Simulation summary

When a sheet of PtZrTiS6 (+0.75% biaxial strain in its plane) is calculated with GLLB-SC, the electron effective mass is 1.18 m0.

We ran optB86b-vdW on Hf2ZrSSe5 (space group P3m1, #156) (ε_[0001] = -0.5%, uniaxial) and found that its calculated direct gap E_g,dir is 1.088 eV.

When a sheet of Cd4Te3Se is calculated with DFT (PBE), the electron work function is 4.76 eV.

We ran PBE+U on TiZrHf2S8 (space group I-4, #82) and found that its V/N is 20.6 Å³ per atom.

We ran DFT (PBEsol) on HfSi3C2Ge2 (space group P3m1, #156) and found that its calculated density is 6.052 g cm⁻³, its mean NN distance is 2.104 Å, its unit-cell edge length a is 3.183 Å, its c lattice constant is 13.51 Å and its mean radius of the first coordination shell around the hafnium site is 2.212 Å.

We ran DFT (r2SCAN) on Pt3Ta3Ge2Si (space group P-6, #174) (remark: doubtful: it includes the strain energy of another functional's geometry) and found that its E_form is -0.50 eV per atom.

We ran Stillinger-Weber (force field) on Zn2HgCdS4 (space group P3m1, #156) (-3% (0001) biaxial strain) and found that its strain energy E_s is 17.38 meV per atom and its avg. in-plane stress (+ = tension) is -3.941 GPa.

When Zn4CuMgO6 (space group P3m1, #156) (+3% (0001) biaxial strain) is calculated with DFT (PBE) (remark: doubtful: the average over energy may be far from the value at the Fermi level itself, and can even change the other way), the average DOS within approximately ±0.4 eV of the Fermi level is 0.242 states/eV per atom.